| crystal | case | theory | remark | ΔH_rxn(298 K) [eV] |
|---|---|---|---|---|
| reaction Ru(PhEt)(chd)(g) + 35/4 O2(g) → Ru(s) + C6H6(g) + 8 CO2(g) + 9/2 H2(g) + 3/2 H2O(g) | PhEt: ethylbenzene, chd: 1,3-cyclohexadiene | ωB97M(2) with measured sublimation enthalpies | the same calculation in ωB97M-V missed its lab check | -36.40 |
| reaction 3 WOF4(g) + 3/4 (CH3)3CNH2(g) → W(s) + 2 WF6(g) + 3 CO(g) + 33/8 H2(g) + 3/8 N2(g) | - | ωB97M-V with measured sublimation enthalpies | this method missed its lab check | 5.37 |
| reaction MoCp2Cl2(g) + 6 HCHO(g) → Mo(s) + 5 C2H2(g) + 6 CO(g) + 5 H2(g) + 2 HCl(g) | - | ωB97M-V with measured sublimation enthalpies | this method missed its lab check | 10.12 |
| reaction Co(iPr-amd)2(g) + 12 HCOOH(g) → Co(s) + 4 HCN(g) + 24 CO(g) + 27 H2(g) | iPr-amd: N,N'-diisopropylacetamidinate | ωB97M-V with measured sublimation enthalpies | this method missed its lab check | 28.12 |
| TiSi2(s) deposition via Ti(CH3CH(CH3)O)4(g) + 2 SiH3CH3(g) → TiSi2(s) + 4 CH3C(CH3)O(g) + 4 H2(g) + 2 CH4(g) | - | ωB97M-V with measured sublimation enthalpies and rev-vdW-DF2's formation energy of the solid | this method missed its lab check | 3.66 |
| reaction 1/2 [Cu(Me-amd)]2(g) → Cu(s) + 1/2 HMe-amd(g) + 1/2 CH3NC(CH3)NCH2(g) | HMe-amd: N,N'-dimethylacetamidine, Me-amd: N,N'-dimethylacetamidinate | CCSD(T) with measured sublimation enthalpies | - | 0.49 |
| the reaction Ir(C2H4)2(acac)(g) + 14 HCOOH(g) → Ir(s) + 23 CO(g) + 29/2 H2(g) + 7 H2O(g) | acac: acetylacetonate | ωB97M-V with measured sublimation enthalpies | this method missed its lab check | 14.75 |
| reaction Sc(MeCp)3(g) + SiH4(g) → ScSi(s) + 3 cyclo[C(CH2)CHCHCHCH](g) + 7/2 H2(g) | - | CCSD(T) with measured sublimation enthalpies and rev-vdW-DF2's formation energy of the solid | - | 5.25 |